Calculated properties

wurtzite GaN in P63mc, Be on Ga's site next to a vacancy of Ga, charge -2, spin 1, about C1 symmetry, nucleus: Ga with 4 N at 1.92 to 1.96 Å, 5.23 Å from the atom with the most spin | r²SCAN on HSE06 geometries | ⁶⁹Ga quadrupole coupling constant 12.3 MHz | ∫(ρ↑ − ρ↓) dV over the atom's Voronoi cell -0.007 electrons
monoclinic gallium sesquioxide, beryllium-titanium pair (BeGa–TiGa), charge +1, spin 1/2, on the Ga site with 4 O at a mean 1.84 Å and the Ga site with 6 O at a mean 2.00 Å, about Cs symmetry, nucleus: Ga with 6 O at 1.91 to 2.10 Å, 2.1 Å from the atom with the most spin, mean of 2 alike | DD-PBE0 on HSE06 geometries | ⁶⁹Ga quadrupole coupling constant 20.9 MHz | ∫(ρ↑ − ρ↓) dV over the atom's Voronoi cell -0.006 electrons